{"compound": "triclinic C₂₂H₃₂Se₄", "space_group": "P1̄", "method": "rVV10", "remark": "doubtful", "electron band mass [mₑ]": 4.68}
{"compound": "rhombohedral LiCa₂AgCl₆", "space_group": "R3", "method": "rSCAN", "electron band mass [mₑ]": 0.52}
{"compound": "GeTeF6", "space_group": "R-3", "method": "mTASK", "electron band mass [mₑ]": 0.35}
{"compound": "monoclinic C₄H₉N₅", "space_group": "C2/c", "method": "SG4", "electron band mass [mₑ]": 4.61}
{"compound": "tetragonal CSe₂", "space_group": "P4₂/mnm", "system": "at 1 gigapascals", "method": "r²SCAN", "remark": "doubtful", "electron band mass [mₑ]": 1.09}
{"compound": "trigonal SiC", "space_group": "P3m1", "system": "ε_[11̄00] = +1%, uniaxial", "method": "r²SCAN", "electron band mass [mₑ]": 0.35, "expt.": "unstrained SiC (α, P63mc): electron mass 0.6 m_e (averaged effective mass)"}
{"compound": "vacancy-ordered double perovskite Rb₂SeBr₆", "space_group": "Fm3̄m", "system": "ε_[111] = -2.4%, uniaxial", "method": "r²SCAN", "remark": "doubtful", "electron band mass [mₑ]": 0.38}
{"compound": "Li2CdSiSe3Te", "space_group": "Cm", "method": "PBEsol", "electron band mass [mₑ]": 0.18}